When YTe2 (space group P4/nmm) is calculated with optPBE-vdW, the N(E) within ~0.2 eV of EF is 0.190 states/eV per atom.